Simulation summary

compound & symmetry & system & method & result \\
\hline
4H-SnS2 & P63mc & temperature: 300 & r2SCAN+rVV10 & highest directional κL at 300 K (r2SCAN+vdW) 14.9 W/(m K); κL (avg., isotopically pure, 300 K, r2SCAN-BTE) 10.79 W/(m K); proportion of heat-carrying phonon scattering due to four-phonon interactions in an r2SCAN BTE calculation at 300 K 5 %; MFP below which phonons contribute 50% of κ_lat at 300 K (r²SCAN, BTE) 55.6 nm \\
BrClZr & P-3m1, no. 164 & temperature: 300 & r2SCAN+rVV10 & highest directional κL at 300 K (r2SCAN+vdW) 25.8 W/(m K); κL (avg., isotopically pure, 300 K, r2SCAN-BTE) 18.47 W/(m K); r2SCAN+vdW average phonon linewidth-to-frequency ratio at 300 K 0.5 %; coherence fraction κC/(κP + κC) at 300 K from r2SCAN BTE calculations 1 %; proportion of heat-carrying phonon scattering due to four-phonon interactions in an r2SCAN BTE calculation at 300 K 4 %; MFP below which phonons contribute 50% of κ_lat at 300 K (r²SCAN, BTE) 58.2 nm \\
PtSe4Zr & R-3m, no. 166 & temperature: 300 & r2SCAN+rVV10 & highest directional κL at 300 K (r2SCAN+vdW) 31.4 W/(m K); lattice thermal conductivity anisotropy κ_max/κ_min at 300 K (dispersion-corrected r2SCAN) 21.3; κL (avg., isotopically pure, 300 K, r2SCAN-BTE) 22.36 W/(m K); r2SCAN+vdW average phonon linewidth-to-frequency ratio at 300 K 1.2 %; proportion of heat-carrying phonon scattering due to four-phonon interactions in an r2SCAN BTE calculation at 300 K 8 %; MFP below which phonons contribute 50% of κ_lat at 300 K (r²SCAN, BTE) 108.9 nm \\
Zr2NS2Cl & P-3m1 & temperature: 300 & r2SCAN+rVV10 & highest directional κL at 300 K (r2SCAN+vdW) 15.6 W/(m K); κL (avg., isotopically pure, 300 K, r2SCAN-BTE) 11.10 W/(m K); proportion of heat-carrying phonon scattering due to four-phonon interactions in an r2SCAN BTE calculation at 300 K 7 %; MFP below which phonons contribute 50% of κ_lat at 300 K (r²SCAN, BTE) 46.3 nm \\
MgGa2As2S4 & P-3m1 & temperature: 300 & r2SCAN+rVV10 & highest directional κL at 300 K (r2SCAN+vdW) 27.6 W/(m K); κL (avg., isotopically pure, 300 K, r2SCAN-BTE) 19.01 W/(m K); proportion of heat-carrying phonon scattering due to four-phonon interactions in an r2SCAN BTE calculation at 300 K 12 %; MFP below which phonons contribute 50% of κ_lat at 300 K (r²SCAN, BTE) 77.8 nm; lattice contribution to the thermal conductivity along a at 300 K (Boltzmann transport, r2SCAN functional) 27.57 W/(m K); r2SCAN lattice thermal conductivity κL in the b direction at 300 K from the phonon Boltzmann equation 27.57 W/(m K) \\
DySCl & Pmmn & temperature: 300 & r2SCAN+rVV10 & highest directional κL at 300 K (r2SCAN+vdW) 6.9 W/(m K); κL (avg., isotopically pure, 300 K, r2SCAN-BTE) 4.72 W/(m K); proportion of heat-carrying phonon scattering due to four-phonon interactions in an r2SCAN BTE calculation at 300 K 21 %; MFP below which phonons contribute 50% of κ_lat at 300 K (r²SCAN, BTE) 25.0 nm \\
S5TiW & Pmn21, no. 31 & temperature: 300 & r2SCAN+rVV10 & highest directional κL at 300 K (r2SCAN+vdW) 15.7 W/(m K); κL (avg., isotopically pure, 300 K, r2SCAN-BTE) 10.78 W/(m K); proportion of heat-carrying phonon scattering due to four-phonon interactions in an r2SCAN BTE calculation at 300 K 18 %; MFP below which phonons contribute 50% of κ_lat at 300 K (r²SCAN, BTE) 69.1 nm \\